Computed values

formula & theory & remark & forward barrier from the local minimum just before the transition state [eV] & reverse barrier from the local minimum just after the transition state [eV] \\
\hline
decomposition of adsorbed CCHOH to adsorbed CHC and adsorbed OH on the Ru(0001) surface & non-spin-polarized r2SCAN+rVV10//rev-vdW-DF2 in VASP & the same calculation in rev-vdW-DF2 missed its lab check; these minima needn't be the lowest & 0.636 & 1.326 \\